Calculated properties

RPBE//rev-vdW-DF2 gives Si₃H₈(ads) → SiH₃SiH₂SiH₂(ads) + H(ads) on Si-terminated CoSi₂(111), iPr-dad-precovered at 0.7 nm⁻² (1.49 nm² cell, iPr-dad: 1,4-diisopropyl-1,4-diazabutadiene) (remark: the reactant is unbound in this method, so this means little) an activation barrier from the adsorbed reactant of 0.63 eV.
r²SCAN+rVV10 gives Ti-doped monoclinic Hf₀.₅Zr₀.₅O₂ (P21/c) with 12.5% of cation sites substituted (film constrained in plane to the (001) net of the polar phase, biaxially strained by -2%, own lowest-energy orientation, alloy modeled by one Hf₁₄Zr₁₄Ti₄O₆₄ SQS) (remark: not checked against measurements) a shortest edge of the pseudocubic cell of 4.896 Å, a middle edge of the pseudocubic cell of 5.131 Å and a longest edge of the pseudocubic cell of 5.306 Å.
LC-ωPBE-D3(BJ)/SMD//B3LYP-D4 predicts that Ge-Si bond breaking by F⁻(aq) in SiGe modeled as a GeH₂(SiH₃)-SiH₃ cluster (no added explicit waters, c(etchant) = 1 mol dm⁻³, adduct-free direct pathway) (remark: this method missed its lab check; rough, as its top isn't a saddle; with so few waters the barrier may be far off; ωB97M-V's barriers for Ge and SiGe are far above those from measured etch rates) has a Gibbs energy barrier at 25 °C (largest rise from the reactants or any minimum reached first) of 120.0 kJ/mol and a log10 of the Eyring rate per bond in s⁻¹ (25 °C, 1 mol/L of etchant) of -8.2.
transition-state theory with Eckart tunneling on r²SCAN-D4//ωB97X-D3(BJ) predicts that the gas-phase protolysis of the Rh–Cp bond in Rh(CH2CHCHCH2)Cp by CH₃OH, giving Rh(CH₂CHCHCH₂)(CH₃O) + CpH (remark: the same calculation in ωB97M-V missed its lab check on rates) has a log10 of the rate constant in cm³ molecule⁻¹ s⁻¹ (100 °C, high-pressure limit) of -30.9, a log10 of the rate constant in cm³ molecule⁻¹ s⁻¹ (200 °C, high-pressure limit) of -26.4, a log10 of the rate constant in cm³ molecule⁻¹ s⁻¹ (300 °C, high-pressure limit) of -24.1 and a log10 of the rate constant in cm³ molecule⁻¹ s⁻¹ (400 °C, high-pressure limit) of -22.6.
HSE06 on r²SCAN geometries gives sulfur on the antimony sublattice at the Sb-core 30° Shockley partial dislocation in cubic aluminum antimonide (AlSb) in F4̄3m (Burgers vector 1/6⟨112⟩, line along ⟨110⟩, glide plane (111), core structure: glide set, with its core atoms paired along the line, one defect per 17.5 Å of line) (remark: the same calculation in r2SCAN missed its lab check in Si; includes the potential of a charged line, which depends on the cell) a binding energy to the dislocation (positive if they attract, Fermi level at mid-gap, charge -1 at the core and +1 in the bulk) of 1.51 eV, a binding energy to the dislocation (positive if they attract, charge +1) of 0.27 eV and a binding energy to the dislocation (positive if they attract, charge -1) of 2.56 eV.
DFT-HSE06 predicts that an O vacancy near the interface of HfO2/SiO2 on Si(001) (model 2) (d = 3.7 Å on the amorphous HfO₂ side of interface 3 (second SiO₂/HfO₂ interface), coordinated by 3 Hf) (remark: one site in one model; one charge is only metastable; a lower structure may be missing; this method missed its lab check) has a transition level above valence band of Si (+2/+1) of 1.19 eV, a transition level below conduction band of Si (+2/+1) of -0.06 eV, a transition level above valence band of amorphous HfO2 (+2/+1) of 4.20 eV, a transition level below conduction band of amorphous HfO2 (+2/+1) of 1.35 eV, a transition level above valence band of amorphous SiO2 (+2/+1) of 4.77 eV and a transition level below conduction band of amorphous SiO2 (+2/+1) of 2.70 eV.
HSE06 on r²SCAN+rVV10 geometries predicts that B3 (zinc blende) Al₀.₆₇Sc₀.₃₃N substitutionally doped with 4.17 cation% Hf and 4.17 anion% C (σ = 0, single SQS configuration, Al₃₀Sc₁₆Hf₂C₂N₄₆) (remark: not checked against measurements) has a highest filled level relative to the wurtzite phase's (aligned at the anions) of -0.29 eV and a lowest empty level relative to the wurtzite phase's (aligned at the anions) of -0.57 eV.
r²SCAN+rVV10//rev-vdW-DF2 predicts that Ru(hfac)2(CO)2 adsorbed on Ru(0001) precovered with 5.0 H per nm² (1.59 nm² cell, hfac: hexafluoroacetylacetonate) (remark: the same calculation in rev-vdW-DF2 missed its lab check on clean surfaces; the search may have missed a lower arrangement of the layer) has an adsorption energy (negative if bound) of -4.16 eV and a change in adsorption energy from the clean surface (positive if weaker) of 0.29 eV.
PBEsol ΔSCF on r²SCAN+rVV10 geometries gives a B atom (in B2H5; bonded to 3 H and B, and to 3 Mo of the surface) of the adsorbed product of the step B2H6 → H* + B2H5* (B2H6 dissociates at its B-H bond) on bare Mo(110) slab (surface coverage 0.89 nm⁻²) (remark: its lab check passed, but had no case like this; the product may have lower forms) a core-level B 1s binding energy (from the Fermi level, calibrated to one measured line) of 189.76 eV.
TASK gives a Ga vacancy near the interface of HfO2 on GaN(0001) (0.9 Å into the GaN from interface 1, the Ga face, (0001), of GaN against HfO2, at a site bonded to 3 N + 1 O) (remark: one site in one model; includes a wider rearrangement of the stack; the same calculation in HSE06 missed its lab check) an effective correlation energy U (charge -1) of 0.62 eV.
r²SCAN ΔSCF on HSE06 geometries gives a Si atom (bonded to 3 Si at 2.36 to 2.39 Å and 1 Ge at 2.48 Å; 3.7 Å from the defect's centre; 7.4 Å into the Si0.75Ge0.25 from the Si0.75Ge0.25/SiO2 interface at the channel's upper face) at a Si vacancy (charge -1; spin moment 1 μB; 7.3 Å into the Si0.75Ge0.25 from the Si0.75Ge0.25/SiO2 interface at the channel's upper face) in a stack of HfO₂/SiO₂ on strained Si₀.₇₅Ge₀.₂₅(001) lattice-matched in plane to Si (remark: atoms' shifts narrowly missed their lab check; one small model of the interface; the alloy is an ordered stand-in; the mean of any spin-split line; the frozen core made Si's shifts 12% too large in test molecules) a core-level Si 2p binding-energy shift (relative to the mean line inside the Si0.75Ge0.25 without the defect) of -0.40 eV.
ωB97M-V//ωB97X-D3(BJ) gives gaseous W(CO)5(NMe3) (name: pentacarbonyl(trimethylamine)tungsten) a C 2p share of the extra electron's orbital in the relaxed anion of 55 %, a O 2p share of the extra electron's orbital in the relaxed anion of 23 %, a W 5d share of the extra electron's orbital in the relaxed anion of 9 %, a share of the extra electron's orbital in the relaxed anion that lies outside the free atoms' occupied shells of 6 % and a root-mean-square radius of the extra electron's orbital in the relaxed anion of 2.5 Å.
LAK on r²SCAN geometries gives an O atom (bonded to 2 In and 1 Ga; 3.89 Å from the defect) at an O vacancy with two H 3.5 and 4.1 Å away (charge 0; as two H on metals; the missing O was bonded to 1 In and 2 Ga; the metals nearest to the vacant site are Ga at 2.0 Å, In at 2.0 Å, Ga at 2.3 Å, In at 3.0 Å and In at 3.5 Å) in amorphous In-Ga oxide (In:Ga = 1:2) (remark: such values missed their lab check; a learned potential made the glass) a quadrupole coupling C_Q of ¹⁷O of 5.32 MHz.
r²SCAN+rVV10 gives one CO2 molecule in GeS₂ (amorphous) (at rest in the lowest-energy site of one cell, centered 1.25 Å from the nearest atom of the pristine glass, shortest contact O–S 3.12 Å) (remark: a learned potential made the glass; a structure isn't fully relaxed) a Bader charge of the molecule of -0.05 e, a longest bond length in the molecule of 1.171 Å, a largest displacement of an atom of the glass of 3.08 Å, a strain energy of the glass of 0.09 eV and a strain energy that stays once the gas is removed of 0.06 eV.
HSE06 on r²SCAN geometries gives an O atom (bonded to 5 In; 3.30 Å from the defect) at interstitial H (charge +1; as a hydroxyl; nearest metals Ga at 2.6 Å, In at 2.6 Å, In at 2.8 Å, In at 3.0 Å and In at 3.3 Å) in amorphous InGaZnO_x (In/Ga/Zn molar ratio 4/1/1) (remark: such values missed their lab check; a learned potential made the glass; the structure isn't a minimum in HSE06; includes a lasting rearrangement of the glass) a quadrupole coupling C_Q of ¹⁷O of 1.72 MHz.
rev-vdW-DF2 on r²SCAN+rVV10 geometries gives single Cd atom on suspended single-layer 1H-MoSe₂ with one V_Se in the top face (remark: the same calculation in r2SCAN+rVV10 missed its lab check) a binding energy (at its deepest site, against the free atom, positive if bound) of 0.38 eV, an energy relative to the free atom (at the transition state for passing through) of 4.46 eV, an energy relative to an adatom on the pristine sheet (at its deepest site) of -0.21 eV and an energy relative to an adatom on the pristine sheet (at the transition state for passing through) of 4.63 eV.
DFT-r2SCAN predicts that an O atom (bonded to 3 Ga; 3.51 Å from the defect) at an O vacancy (charge 0; the missing O was bonded to 1 In and 2 Ga; nearest metals Ga at 1.5 Å, In at 1.9 Å, Ga at 2.4 Å, Ga at 3.3 Å and Ga at 3.7 Å) in amorphous InGaZnO_x (In/Ga/Zn molar ratio 2/3/1) (remark: such values missed their lab check; a learned potential made the glass) has a quadrupole coupling C_Q of ¹⁷O of 5.13 MHz and a field-gradient asymmetry η of 0.52.
r²SCAN on HSE06 geometries predicts that interstitial Ta in zinc-blende GaAs in F-43m (charge +1, spin 1, about C3v symmetry, nucleus: Ta with 4 Ga at 2.52 to 2.70 Å and 6 As at 2.83 to 2.89 Å, part of the defect and with the most spin) has a net spin on the atom (in its Voronoi cell) of 1.223 electrons.
r²SCAN+rVV10 gives the band of the symmetric N-H stretch of NH2 bonded to Si (one mode per cell) at the reacting site after the step N-H* + Hf(NMe2)4 → N-Hf(NMe2)3* + HNMe2 on β-Si3N4(10-10) with 4.5 NH2 and 4.5 NH per nm² (1.3 nm² cell) (remark: the product may have lower forms) a mean length of the stretching bonds of 1.010 Å and a Cartesian force constant between the bond's two atoms (along the bond) of 42.2 eV/Å².
rev-vdW-DF2 predicts that the decomposition of adsorbed SiClI₂ to adsorbed SiClI and adsorbed I on silicon-terminated HfSi(210) (indexed with b < c < a) (remark: this method missed its lab check) has an activation barrier from the adsorbed reactant of 0.06 eV.
r²SCAN+rVV10 gives B₂H₆ on the Si(100)-(2×1):F surface, one F on every dimer atom (molecular adsorption, coverage 0.85 nm⁻²) a net Bader charge on the adsorbate of 0.03 e and a vacuum level shift on adsorption of -0.22 eV.
DFT-HSE06 gives a C dopant on a Zn site in cubic magnesium zinc selenide (MgZn₃Se₄) in P4̄3m (ordered compound, μi set to the pure elements) (remark: not checked against measurements) a formation energy with Fermi level in mid gap of 6.77 eV, a most stable charge with Fermi level in mid gap of 1 e, a formation energy with Fermi level at valence band top (charge +2) of 4.46 eV, a formation energy with Fermi level at valence band top (charge +1) of 5.45 eV, a formation energy with Fermi level at valence band top (charge 0) of 7.14 eV and a formation energy with Fermi level at valence band top (charge -1) of 8.96 eV.
DFT-HSE06 predicts that a pair made of a S dopant on a N site and the Al vacancy in aluminum nitride (AlN) (charge -1, spin 1/2, about C1 symmetry, nucleus: Al with 4 N at 1.87 to 1.89 Å, 1.89 Å from the atom with the most spin) (remark: the isotropic part lacks core polarization) has a principal ²⁷Al hyperfine value (smallest in size) of -23.3 MHz, a principal ²⁷Al hyperfine value (middle in size) of -26.8 MHz and a principal ²⁷Al hyperfine value (largest in size) of -27.2 MHz.
DFT-r2SCAN predicts that an O atom (bonded to 1 In and 2 Ga; 3.96 Å from the defect) at an O vacancy holding one H (charge -1; as H on metal; the missing O was bonded to 3 Ga; nearest metals Ga at 1.8 Å, Ga at 1.8 Å, Ga at 2.6 Å, Ga at 3.4 Å and Ga at 3.5 Å) in amorphous indium-gallium oxide (1:5 In:Ga) (remark: such values missed their lab check; a learned potential made the glass; metals trap two of the electrons, and in HSE06 such forms are almost never as stable as charge +1; includes a lasting rearrangement of the glass) has a quadrupole coupling C_Q of ¹⁷O of 5.26 MHz and a field-gradient asymmetry η of 0.63.
r²SCAN+rVV10 predicts that a free-standing wurtzite (P6_3mc) GaN(0001) slab with 6 cation layers (4 H⁺ on the negative surface balanced by as many NH₂⁻ on the positive surface, adsorbed in a 35 Å² (2×2) cell) (remark: not checked against measurements) has a change from the bulk in the spacing between cation layers 1 and 2 (counted from the polarization's positive face) of 0.3 %, a change from the bulk in the spacing between cation layers 2 and 3 (counted from the polarization's positive face) of 0.5 %, a change from the bulk in the spacing between cation layers 3 and 4 (counted from the polarization's positive face) of 0.5 %, a change from the bulk in the spacing between cation layers 4 and 5 (counted from the polarization's positive face) of 0.5 % and a change from the bulk in the spacing between cation layers 5 and 6 (counted from the polarization's positive face) of 0.8 %.
optB88-vdW on rescaled r²SCAN+rVV10 geometries predicts that cleavage fracture on (101̄0) planes in trigonal hafnium sulfide (HfS₂) in P3̄m1 (1T, cut between planes spaced 1.05 Å apart, S on both fracture faces) (remark: not checked against measurements) has a rigid work of separation (both faces together, unrelaxed) of 2.17 J/m² and a peak traction (in rigid separation, estimated at r2SCAN+rVV10's peak opening) of 14.7 GPa.
optB86b-vdW on r²SCAN geometries predicts that Rh at a substitutional site in cubic Ta in Im3̄m (remark: not checked against measurements) has a solution energy (against bulk Rh) of -1.27 eV.
DFT-r2SCAN predicts that GaAlAs2 (P-4m2) with Mg on 3.12% of the Al sites (3.4×10²⁰ cm⁻³) (ordered alloy, periodic array of neutral dopants, at the undoped r2SCAN lattice, no spin-orbit coupling) (remark: the same calculation in HSE06 missed its lab check) has a rise of the absorption edge (undoped host with as many holes in rigid bands) of 0.169 eV, an optical effective mass (undoped host with as many holes in rigid bands) of 0.467 m_e and a unscreened plasma energy (undoped host with as many holes in rigid bands) of 1.00 eV.
ωB97M-V//ωB97X-D3(BJ) predicts that the gas-phase oxidative addition Pt(CH2CHCH2)2 + HBr → PtH(CH2CHCH2)2Br (remark: this method missed its lab check on transition metals' reaction enthalpies; the path may end in a higher isomer of the product) has a reaction enthalpy at 298 K of -4.9 kJ/mol, a Gibbs energy of reaction at 100 °C and 1 bar of 49.7 kJ/mol, a Gibbs energy of reaction at 200 °C and 1 bar of 64.7 kJ/mol, a Gibbs energy of reaction at 300 °C and 1 bar of 79.8 kJ/mol and a Gibbs energy of reaction at 400 °C and 1 bar of 94.9 kJ/mol.
r²SCAN+rVV10 gives the band of the rock of CH3 bonded to C (mixed with the C-C stretch of CH3 bonded to C; one mode per cell) at the reacting site after the step EtSH → SEt* + H* (EtSH dissociates at a bond to H) on bare cobalt (0001) substrate (computational cell 0.8 nm² in area) (remark: not checked against measurements; the product may have lower forms) an infrared intensity (per cell, field normal to the surface) of 4.7 km/mol.
r²SCAN+rVV10 gives wurtzite GaN with 8.33% Ca and 8.33% Ti on the cation sublattice ((0001) layer biaxially strained by 0%, one Ga₄₀Ca₄Ti₄N₄₈ quasirandom cell, no configurational averaging) a mean Bader charge of Ga of 1.65 e, a mean Bader charge of Ca of 1.45 e, a mean Bader charge of Ti of 2.05 e and a mean Bader charge of N of -1.67 e.
PBE0-D3(BJ)/SMD//B3LYP-D4 predicts that Ge–Ge bond cleavage by water in the Ge cluster model GeH₂(GeH₃)-GeH₃ in the aqueous phase (extra explicit H2O: 6, medium: pure water, mechanism: direct with no adduct) (remark: this method missed its lab check; no saddle was found, so a constrained structure stands in for it) has a Gibbs energy of the first transition state relative to the separated reactants (Ge-O forms and Ge-Ge breaks, 25 °C) of 161.5 kJ/mol.